Calculated properties

When solid C6H18Cl2NSbSi2 (SMILES C[Si](C)(C)[N]([Sb]([Cl])[Cl])[Si](C)(C)C) (molecular solid, space group P32, 9 formula units in the primitive cell) is calculated with PBE0-D4//rev-vdW-DF2 (remark: the same calculation in rev-vdW-DF2 missed its lab check on differences between like compounds), the E_sub (no ZPE or thermal corrections) is 97.6 kJ/mol, the heat of sublimation at 298 K (approximated as static energy − 2RT) is 92.7 kJ/mol and the change in D4 dispersion energy on sublimation (static, gas minus crystal) is 103.6 kJ/mol.
We ran B3LYP-D4/C-PCM on the aqueous oxidation of the Si-H bond of Si(CH3)3-H (a cluster model of hydrogen-rich SiC or SiCO) by peracetic acid (one-step oxidation, [etchant] = 1 M, 3 extra explicit H2O) (remark: this method missed its lab check; B3LYP-D4 and ωB97M-V disagree, so the saddle may be misplaced) and found that its free energy rise between the two structures that determine the ωB97M-V barrier (25 °C) is 89.7 kJ/mol.
When one N2 molecule in HfAl₂O₅ in non-crystalline form (diffusion bottleneck in a single cell, its center 1.89 Å from the closest atom of the guest-free glass, closest contact d(N–O) = 2.03 Å) is calculated with r²SCAN+rVV10 (remark: not checked against measurements; a learned potential made the glass; for the intact gas, which may also react with the glass; the gas reacts beyond the saddle; the gas is partly an ion, which semilocal DFT favours; a lower path may be missing), the activation energy for permeation, from the gas phase to the top of the easiest path through the glass is 5.42 eV, the diffusion energy barrier ΔE_diff (top of the easiest pathway through the glass, with the lowest-energy site as zero) is 4.77 eV and the permeation-barrier zero-point correction ΔE_ZPE is 0.10 eV.
When splitting of Si(CH₃)(OH)₂–OSiH₃ (a cluster mimicking low-k organosilica) at the Si–O bond by H₃PO₄ under aqueous conditions (associative pathway, 4 additional explicit waters, etchant concentration 1 mol/L) is calculated with ωB97M-V/SMD//B3LYP-D4 (remark: this method missed its lab check; the change with temperature is unreliable), the ΔG‡(80 °C, largest rise from reactants or any earlier minimum) is 94.5 kJ/mol, the log10 of the per-bond transition state theory rate in s⁻¹ at 80 °C in 1 M etchant is -1.1, the ΔG‡(160 °C, largest rise from reactants or any earlier minimum) is 112.3 kJ/mol and the log10 of the per-bond transition state theory rate in s⁻¹ at 160 °C in 1 M etchant is -0.6.
We ran optB88-vdW//rev-vdW-DF2 on CoCl adsorbed on Al/Co-terminated CoAl(110) precovered with 3.3 CH3CH(CH2)CH3 per nm² (0.91 nm² cell) (remark: the same calculation in rev-vdW-DF2 missed its lab check on clean surfaces) and found that its formation energy (reference species: Co(s), HCl(g), H₂(g)) is -1.04 eV.
We ran HSE06 on r²SCAN geometries on an O atom (bonded to 2 In and 1 Ga; 2.44 Å from the defect) at interstitial H (charge +1; as a hydroxyl; nearest metals Zn at 2.4 Å, In at 2.6 Å, In at 2.7 Å, In at 2.8 Å and In at 3.4 Å) in amorphous In-Ga-Zn-O (In:Ga:Zn = 3:1:1) (remark: such values missed their lab check; a learned potential made the glass) and found that its nuclear quadrupole coupling constant C_Q of ¹⁷O is 5.65 MHz.
When an O atom (neighbours Ga at 1.83 Å (which has 4 O), Zn at 1.91 Å (4 O), Zn at 1.91 Å (4 O)) in amorphous Ga-Zn oxide (Ga:Zn = 1:2) (defect-free, quenched sample 7, rearranged to a lower form, 1 eV broadening, energy scale calibrated to ZnO's measured peak) is calculated with r²SCAN with a full core hole (remark: not checked against measurements; a learned potential made the glass), the peak absorption cross section at the oxygen K edge (1st peak out of 5) is 0.85 Mb, the cross section at the 2nd of 5 maxima in the O K-edge NEXAFS is 0.90 Mb, the O K-edge XANES peak cross-section (peak 3 of 5) is 0.97 Mb, the O K-edge XAS peak cross-section (peak 4 of 5) is 0.71 Mb and the O K-edge XAS peak cross-section (peak 5 of 5) is 0.41 Mb.
When Ga solute in rhodium silicide (space group No. 62) (element-rich limits at μi = μi(pure element) or where a vacancy formation energy reaches zero, other compounds neglected) is calculated with r²SCAN (remark: not checked against measurements), the equilibrium interstitial diffusion activation energy Q in the Rh-rich limit, measured from its lowest-energy site is 3.98 eV and the equilibrium interstitial diffusion activation energy Q in the Si-rich limit, measured from its lowest-energy site is 2.29 eV.
When MoO₂Cl₂ on GaN(0001) covered by F at three-quarters of a monolayer, counted per top Ga atom (intact molecule, surface coverage 0.95 nm^-2) is calculated with r²SCAN+rVV10 (remark: the slab has an unscreened polarization field; a bond of the surface opens), the slab deformation energy is 1.21 eV, the E(adsorbate in adsorbed geometry) − E(relaxed free adsorbate) is 0.60 eV, the interaction energy of the strained adsorbate and surface in the distortion/interaction analysis is -4.04 eV, the nonlocal vdW term of the adsorption energy is -0.44 eV, the change in zero-point energy upon adsorption is 0.05 eV and the highest harmonic ν̃ of the adsorbate is 932 cm^-1.
When the band of the bend of OH bonded to Si (mixed with the Si-O stretch of OH bonded to Si; motion of the slab's own bonds; 3 modes per cell) at the reacting site before the step O-H* + Hf(OMe)4 → O-Hf(OMe)3* + MeOH on α-cristobalite SiO₂(101) surface with 4.9 single silanol groups per nm² (1.6 nm² surface cell) is calculated with rev-vdW-DF2 (remark: such values missed their lab check in r2SCAN+rVV10), the intensity-weighted average harmonic wavenumber is 977 cm^-1.
We ran rev-vdW-DF2 on NH₂/Ti₅Si₃(0001), Si/Ti-terminated surface (supercell area of 1.44 nm²) (remark: not checked against measurements) and found that its ΔEf per adsorbate at 11.1 nm^-2 vs. NH₃(g) and H₂(g), mean is -0.48 eV.
We ran rev-vdW-DF2//r²SCAN+rVV10 on the reaction H2 → H* + H* (dissociative adsorption) on pristine Ti(0001) surface (1.19 nm² supercell) (remark: not checked against measurements; its electronic state is in doubt; may bind too weakly, as it quenches the slab's magnetism in r2SCAN+rVV10; r2SCAN+rVV10's magnetism here may be an artefact) and found that its precursor-state adsorption energy before reaction (negative = bound) is -0.26 eV.
When Cl on Te's site next to interstitial H in zinc-blende CdTe (space group F-43m) (charge 0, atom: Te with 4 Cd at 2.84 to 2.86 Å, 4.6 Å from the defect) is calculated with r²SCAN ΔSCF (remark: such values missed their lab check, which had only other elements), the binding-energy shift of the Te 3d photoemission peak from its position in the defect-free material is 0.09 eV, the initial-state Te 3d binding-energy shift with respect to the pristine crystal is 0.09 eV and the screening contribution to the Te 3d binding-energy shift with respect to the pristine crystal is 0.00 eV.
When an O atom (bonded to 1 In and 3 Zn; 2.76 Å from the defect) at interstitial H (charge -1; as H on metal; nearest metals In at 1.8 Å, Zn at 2.5 Å, Zn at 2.6 Å, Zn at 2.7 Å and Zn at 3.2 Å) in amorphous indium-zinc oxide (1:3 In:Zn) is calculated with r²SCAN (remark: not checked against measurements; a learned potential made the glass; usually not the lowest form at this charge; without the cell's charged background, about 0.2 eV higher per unit of positive charge; with the core hole its sign may differ), the initial-state oxygen 1s core-electron binding energy minus its mean value in the film without defects is 0.05 eV and the ΔEB(O 1s, initial state) with respect to the same site in the defect-free cell is -0.44 eV.
When Pt solute in tungsten carbide (space group No. 187) (element-rich limits at μi = μi(pure element) or where a vacancy formation energy reaches zero, other compounds neglected) is calculated with optB86b-vdW on r²SCAN geometries (remark: the same calculation in r2SCAN missed its lab check; this route is in doubt), the activation energy for C-vacancy-mediated diffusion at equilibrium under W-rich conditions, referenced to the most stable site is 9.24 eV and the C-rich equilibrium activation enthalpy of diffusion via V_C, with its most stable site as the zero of energy is 10.71 eV.
We ran HSE06 on Ge on Y's site next to interstitial O in cubic Y2O3 (space group Ia-3) (in its lowest form at each charge) (remark: the supercell may bias an open shell's anisotropy; not checked against measurements) and found that its ΔEf (q = +2, EF = E_VBM) at a hydrostatic volume change ΔV/V0 = -1.5% is -38 meV, its ΔEf (q = +2, EF = E_VBM) at a hydrostatic volume change ΔV/V0 = +1.5% is 29 meV, its ΔEf at -2% biaxial strain in the (001) plane, lowest-energy defect orientation, q = +2, EF = E_VBM is -109 meV, its ΔEf at +2% biaxial strain in the (001) plane, lowest-energy defect orientation, q = +2, EF = E_VBM is 88 meV, its E_form(ε = -1%) − E_form(ε = 0), uniaxial σ ∥ [110], q = +2, EF = EV, lowest-energy orientation is -31 meV and its E_form(ε = +1%) − E_form(ε = 0), uniaxial σ ∥ [110], q = +2, EF = EV, lowest-energy orientation is -24 meV.
When a surface O atom (bonded to H and 2 Al, and to Zr of the adsorbate; donating an H bond to O; 0.1 Å above the adsorbate-free surface's top heavy atom) beside the adsorbed product of the step O-H* + Zr(NEtMe)4 → O-Zr(NEtMe)3* + HNEtMe on surface-hydroxylated (0001) α-Al₂O₃ (areal density of bridging OH = 15.3 nm⁻²) (adsorption density 0.73 nm⁻²) is calculated with PBEsol ΔSCF on r²SCAN+rVV10 geometries (remark: its lab check passed, but had no case like this; the product may have lower forms), the EB(O 1s) (adsorbate-free surface E_vac = 0, calibrated to one experimental line) is 535.87 eV and the XPS chemical shift of O 1s from the substrate component is 1.53 eV.
We ran r²SCAN on an O atom (bonded to 2 In and 2 Zn; 3.10 Å from the defect) at interstitial H (charge -1; as H on metal; nearest metals Zn at 1.6 Å, In at 2.0 Å, Zn at 2.4 Å, Zn at 2.6 Å and Zn at 3.2 Å) in amorphous In-Ga-Zn-O (In:Ga:Zn = 5:1:6) (remark: such values missed their lab check; a learned potential made the glass; usually not the lowest form at this charge; includes a lasting rearrangement of the glass) and found that its nuclear quadrupole coupling constant C_Q of ¹⁷O is 2.15 MHz and its asymmetry parameter η of the electric field gradient tensor is 0.58.
When the Rh(acac)(CO)₂* → Rh(CO)₂* + acac* step on rhodium (211) precovered with 11.2 B per nm² (1.78 nm² cell, acac: acetylacetonate) is calculated with RPBE//rev-vdW-DF2 (remark: the surface itself rearranges; no saddle, and the path may rise further), the Ea along the proposed path (from the adsorbed reactant) is 0.97 eV.
When the gas-phase protolysis Pt(CH3)3Cp + PH3 → Pt(CH3)2(PH2)Cp + CH4 is calculated with PW6B95-D3(BJ)//ωB97X-D3(BJ) (remark: the same calculation in ωB97M-V missed its lab check on activation energies), the activation enthalpy at 298 K relative to the separated reactants on the singlet surface is 168.5 kJ/mol.
We ran r²SCAN + T-matrix and Boltzmann transport on interstitial N in wurtzite ZnO (space group P63mc) (charge +1, 2 unpaired electrons, no free-carrier scattering, 1e20 defects/cm³, averaged over directions) (remark: this method missed its lab check on dopants that give free carriers; the defect's scattering is probably a little low; leaves out scattering by the defect's spin or reorientation; rough, as an atom is too loosely held to be harmonic) and found that its lattice contribution to the thermal conductivity at 200 K is 54.5 W m⁻¹ K⁻¹, its lattice contribution to the thermal conductivity at 400 K is 26.4 W m⁻¹ K⁻¹ and its lattice contribution to the thermal conductivity at 600 K is 17.0 W m⁻¹ K⁻¹.
When the band of the twist of SiH2 bonded to I and N (mixed with the bend of NH bonded to two Si; one mode per cell) at the reacting site after the step N-H* + SiH2I2 → N-SiH2I* + HI on β-Si3N4(0001) with 6.0 NH2 and 6.0 NH per nm² (1.5 nm² cell) is calculated with rev-vdW-DF2 (remark: such values missed their lab check in r2SCAN+rVV10; the product may have lower forms), the harmonic vibrational frequency is 791 cm^-1.
When a Ga vacancy near the interface of SiO₂ on the polar faces of Al₀.₂₅Ga₀.₇₅N (distance into Al₀.₂₅Ga₀.₇₅N from interface 1 of 3.2 Å, interface 1 being the metal-polar (0001) face of Al₀.₂₅Ga₀.₇₅N against SiO₂, neighbours 4 N) is calculated with TASK (remark: one site in one model; the same calculation in HSE06 missed its lab check), the effective U for charge state -1 is 0.56 eV.
When a Ca–vacancy defect pair (Ca_{Hf}–V_{O}) in m-hafnia (charge +1, spin 1/2, on the O site with 3 Hf at a mean 2.08 Å, about C1 symmetry, nucleus: Hf with 7 O at 2.02 to 2.24 Å, 2.12 Å from the atom with the most spin) is calculated with r²SCAN on HSE06 geometries (remark: this charge is never the stable one; the isotropic part lacks core polarization), the ¹⁷⁷Hf Fermi contact hyperfine interaction is -18.2 MHz and the axial part (A∥ − A_iso)/2 of the ¹⁷⁷Hf hyperfine tensor is -0.50 MHz.
When an In atom (with a share of the trapped electrons; neighbours O at 2.03, 2.14 and 2.19 Å; nearest metal Ga at 2.53 Å; 3.4 Å from the defect) at interstitial H (charge -1; as a hydroxyl; nearest metals Ga at 2.5 Å, Ga at 2.7 Å, In at 2.7 Å, In at 2.7 Å and Zn at 2.8 Å) in amorphous In-Ga-Zn-O (In:Ga:Zn = 1:4:1) is calculated with r²SCAN (remark: a learned potential made the glass; metals trap two of the electrons, and in HSE06 such forms are almost never as stable as charge +1; includes a lasting rearrangement of the glass), the increase in s-electron count within the atomic sphere relative to the same atom without the defect is 0.16.
We ran r²SCAN on HSE06 geometries on a Ge–Hf defect pair (Ge_{Zr}–Hf_{Zr}) in monoclinic zirconium dioxide (space group No. 14) (charge +1, spin 1/2, about C1 symmetry, nucleus: O with 1 Ge at 1.92 Å, 1 Hf at 2.26 Å and 2 Zr at 2.28 to 2.79 Å, 2.46 Å from the atom with the most spin) (remark: in a test radical the isotropic part was over 25% off the all-electron value) and found that its Fermi contact hyperfine coupling a_iso of ¹⁷O is -21.2 MHz and its uniaxial hyperfine constant b of the oxygen-17 nucleus (A∥ = a + 2b) is -19.2 MHz.
When an In atom (in CH3In; bonded to C, and to 2 Ti of the surface) of the adsorbed product of the step InMe2* → InMe* + Me* (earlier: InMe3 dissociates at its bond to Me) on bare TiN(100) surface (adsorption density 0.86 nm⁻²) is calculated with r²SCAN ΔSCF on r²SCAN+rVV10 geometries (remark: its lab check passed, but had no case like this; the program warned about the relaxation's electronic state; its calibration, in a metal, may not carry over; the product may have lower forms), the In 3d5/2 core-level binding energy relative to EF (calibrated against one experimental peak) is 444.53 eV.
When the reaction Ir(C2H4)2(acac)* → Ir(C2H4)2* + acac* on Ir(211) precovered with 6.6 CH3 per nm² (1.82 nm² cell, acac: acetylacetonate) is calculated with r²SCAN+rVV10//rev-vdW-DF2 (remark: the same calculation in rev-vdW-DF2 missed its lab check on clean surfaces' barriers; the barrier may be far too high, as the path may not begin at the reactant's lowest pose; any barrier to entering the layer is left out; DFT didn't follow the whole path), the saddle-point energy with respect to the gaseous reactant is -0.44 eV.
We ran LAK on r²SCAN geometries on an O atom (bonded to 2 Ga and 1 Zn at 1.81 to 1.99 Å) in amorphous gallium-zinc oxide (2:1 Ga:Zn) (sample 5, generated by quenching, no defect introduced) (remark: such values missed their lab check; a learned potential made the glass) and found that its nuclear quadrupole coupling constant C_Q of ¹⁷O is 4.97 MHz.
When the etch step (*Ge)(*Si)(*SiH)GeH + HF(g) → (*Ge)(*SiH)GeHF + *SiH (HF breaking the Ge-Si back bond) on H-covered Si₀.₅Ge₀.₅(100) surface (2×1, 1 H on each dimer atom) (at the reacting Ge, whose initial neighbours H, Si, Si and Ge sit at 1.54, 2.40, 2.46 and 2.44 Å, with cleavage of the 2.40 Å bond, lateral cell area 1.22 nm²) is calculated with r²SCAN+rVV10 (remark: one random arrangement of the alloy), the length of the newly formed Ge–F bond in the product is 1.77 Å and the length of the newly formed Si–H bond in the product is 1.48 Å.
We ran HSE06-D3(BJ) on r²SCAN+rVV10 geometries on a HfSSe (S-Hf-Se from the bottom) on GaSe bilayer in AbbA CaB stacking (site order bottom to top, uppercase = anion, coherently strained layers) (remark: not checked against measurements) and found that its electrostatic potential difference (vacuum above minus vacuum below) is -29.0 mV.
We ran PBEsol on monoclinic (P21/c) ZrO2 with Ba on 3.12% of the cation sites and W on 3.12% of the cation sites (stress-free, one quasi-random Zr30BaWO64 cell) and found that its direction-averaged clamped-strain static permittivity is 22.2, its smallest principal value of εr^S (static) is 18.0, its intermediate principal static κ at fixed strain is 23.3 and its highest principal static relative permittivity at constant strain is 25.4.